Compound & System & Functional & Remark & log10(equilibrium coverage) of the molecularly adsorbed species at 250 °C, as a fraction of sites and with reactions neglected \\
\hline
methylated amorphous SiO2 (a model of SiOCH), with 2.8 Si-CH3 and 1.4 OH per nm² & GeH4 adsorbed, 1.45 nm² cell, gas at 10 Pa & transition-state theory on optB88-vdW//r²SCAN+rVV10 & not checked against measurements; one patch of a glass that a learned potential made; the slab may have a lower form & -6.5 \\
clean (110) facet of W & tetrakis(tert-butoxo)hafnium adsorbed on a full inhibitor layer of butanethiol (bound by BuSH → C4H9* + S* + ½ H2; 2.7 per nm²), 1.48 nm² cell, gas at 10 Pa & transition-state theory on rev-vdW-DF2//r²SCAN+rVV10 & not checked against measurements; the inhibitors move aside, over an unknown barrier; with estimated vibrations & -10.2 \\
amorphous Si3N4 with 4.3 NH2 and 4.3 NH per nm² & (ethylcyclopentadienyl)(pyrrolyl)ruthenium adsorbed on a full inhibitor layer of acetic acid (bound by AcOH + NH2* → C2H3O2* + NH3; 4.3 per nm²), 1.16 nm² cell, gas at 10 Pa & transition-state theory on r²SCAN+rVV10 & not checked against measurements; one patch of a glass that a learned potential made; the slab has a lower form; with estimated vibrations & -6.6 \\
clean (0001) facet of Ru & benzotriazole adsorbed, 1.01 nm² cell, gas at 10 Pa & transition-state theory on rev-vdW-DF2//r²SCAN+rVV10 & this method missed its lab check on desorption & 0.0 \\